Ga₂Al₂As₃Sb (space group #160), V_As[0] defect (site 3 of 3), 32-atom supercell
functional: DFT-PBE
mean outward NN displacement Δr around the defect: -0.182 angstrom
largest displacement of a host atom: 0.580 angstrom

GaAl₂As₂Sb (space group #156), Ga_Al[0] defect (next to 1 As and 3 Sb), 24-atom supercell
functional: DFT-PBEsol
mean outward NN displacement Δr around the defect: -0.009 angstrom
largest displacement of a host atom: 0.031 angstrom

ordered Ge₁.₅Si₁.₅N₄ (space group #5), V_Si[0] defect (site 1 of 2), 28-atom supercell
functional: DFT-PBE
mean outward NN displacement Δr around the defect: 0.165 angstrom
largest displacement of a host atom: 0.218 angstrom

Hf2TaNbN4 (space group P3m1), neutral Hf vacancy (site 2 of 2), 32-atom cell
functional: DFT (r2SCAN)
mean outward NN displacement Δr around the defect: 0.069 angstrom
largest displacement of a host atom: 0.077 angstrom

Cd₃Hg₃S₂Se₄ (space group #156), V_Hg[0] defect (site 2 of 3), 36-atom supercell
functional: DFT (r2SCAN)
mean outward NN displacement Δr around the defect: -0.237 angstrom
largest displacement of a host atom: 0.251 angstrom

NbPS (space group #71), V_P[0] defect, 30-atom supercell
functional: DFT-PBE
mean outward NN displacement Δr around the defect: -0.012 angstrom
largest displacement of a host atom: 0.266 angstrom

Sb₂Se₂Te (space group #166), V_Te[0] defect, 35-atom supercell
functional: PBE+D3(BJ)
mean outward NN displacement Δr around the defect: -0.191 angstrom
largest displacement of a host atom: 0.311 angstrom

In₂GaP₃ (space group #156), V_P[0] defect (next to 1 Ga and 3 In), +0.5% equibiaxial strain in (0001) ∥ cubic {111}, supercell size: 24 atoms
functional: DFT-PBEsol
mean outward NN displacement Δr around the defect: -0.153 angstrom
largest displacement of a host atom: 0.277 angstrom

CuCrOS (space group Pm), neutral O vacancy (site 1 of 2), 32-atom cell
functional: DFT-PBEsol
mean outward NN displacement Δr around the defect: -0.146 angstrom
largest displacement of a host atom: 0.988 angstrom

LaCuOTe (space group #129), V_O[0] defect, 32-atom supercell
functional: DFT-PBE
mean outward NN displacement Δr around the defect: 0.081 angstrom
largest displacement of a host atom: 0.082 angstrom

ordered Hf₀.₇₅Ti₀.₂₅N (space group #221), Hf_Ti[0] defect, 32-atom supercell
functional: DFT-PBE
mean outward NN displacement Δr around the defect: 0.005 angstrom
largest displacement of a host atom: 0.026 angstrom

thortveitite (Sc₂Si₂O₇), V_Sc[0] defect, 33-atom supercell
functional: DFT-PBEsol
mean outward NN displacement Δr around the defect: 0.399 angstrom
largest displacement of a host atom: 0.706 angstrom

YSc6AlN8 (space group C2/m), neutral N vacancy (next to 1 Al, 4 Sc and 1 Y), 32-atom cell
functional: DFT-PBE
mean outward NN displacement Δr around the defect: 0.087 angstrom
largest displacement of a host atom: 0.099 angstrom

W₃MoGeSi₇ (space group #8), V_Si[0] defect (site 7 of 7), 36-atom supercell
functional: DFT-PBEsol
mean outward NN displacement Δr around the defect: -0.029 angstrom
largest displacement of a host atom: 0.144 angstrom

Se₅S (space group #5), V_Se[0] defect (site 3 of 3), 36-atom supercell
functional: PBE+D3(BJ)
mean outward NN displacement Δr around the defect: -0.148 angstrom
largest displacement of a host atom: 0.153 angstrom

Bi4InSbTe9 (space group P1), neutral Te vacancy (site 4 of 9), 30-atom cell
functional: PBE+D3(BJ)
mean outward NN displacement Δr around the defect: -0.014 angstrom
largest displacement of a host atom: 0.150 angstrom